We ran LAK on r²SCAN geometries on ZnO:Mn (P6₃mc) with [Mn] = 5.9×10²⁰ cm⁻³ (1.39% of Zn sites) (periodic dopants in charge state q = 0, undoped lattice parameters from r2SCAN, w/o SOC) (remark: not checked against measurements) and found that its ratio of doped to pristine conduction band velocity where E_F would lie with one electron per dopant, corrected for the array's zone folding is 1, its conduction-band spectral weight after unfolding, at the energy one electron per impurity atom would reach is 100 %, its Mn-projected weight of the conduction band at the E_F expected for one electron per dopant is 0.7 % and its conduction-band character from the original atom on the dopant site before substitution, at the one-electron-per-dopant Fermi level is 0.7 %.
When As-substituted diamond (Fd-3m, As/(As+C) = 1.56%, As content 2.8×10²¹ cm⁻³) (periodic dopants in charge state q = 0, undoped lattice parameters from r2SCAN, w/o SOC) is calculated with TASK on r²SCAN geometries (remark: not checked against measurements), the doped-to-undoped band velocity ratio at the Fermi surface, corrected for supercell band folding is 0.96, the fraction of spectral weight remaining in the unfolded band at the Fermi surface (FS) is 95 %, the As-projected weight of the band at E_F is 7.6 % and the Fermi-surface band character from the original atom on the dopant site, before substitution is 1.6 %.